Calculated properties

| Formula | Symmetry | Method | C_abs/V of a small sphere in water (400–700 nm) [μm²/μm³] | C_abs/V of a small sphere in water (700–1350 nm) [μm²/μm³] |
|---|---|---|---|---|
| CaHfTiIr2 | I-4m2 | DFT-r2SCAN | 14 | 7.2 |
| La2YMg6 | P6/mmm | DFT-r2SCAN | 19 | 4.7 |
| NiTeS | P3m1, no. 156 | r²SCAN+rVV10 | 18 | 4.1 |
| Al₂₃Ni₆Yb₄ | C2/m, no. 12 | DFT-r2SCAN | 11 | 4.3 |
| ZnAg₉Mg₂ | P4/mmm, no. 123 | DFT-r2SCAN | 30 | 0.53 |
| Sn₃Nb₁₂As | Pmmm, no. 47 | DFT-r2SCAN | 11 | 4.0 |
| SnNi | P6/mmm, no. 191 | DFT-r2SCAN | 19 | 5.2 |
| Pd2PtAs | Cmcm | DFT-r2SCAN | 18 | 5.1 |
| Ga₃MnSc₄ | R3̄m, no. 166 | DFT-r2SCAN | 14 | 6.6 |
| L11 CuPt | - | DFT-r2SCAN | 18 | 3.4 |
| Al₃CuCo₂ | P4/mmm, no. 123 | DFT-r2SCAN | 18 | 5.8 |
| NiCo₂W | I4/mmm, no. 139 | DFT-r2SCAN | 6.4 | 3.9 |
| CaNi4Zn | F-43m | DFT-r2SCAN | 22 | 3.8 |
| Ga₄Ca₂Ba | Immm, no. 71 | DFT-r2SCAN | 19 | 7.1 |
| AlRhNiY₂ | Imm2, no. 44 | DFT-r2SCAN | 18 | 5.7 |
| Sr2PdCu3Sn4 | P-4m2 | DFT-r2SCAN | 26 | 4.8 |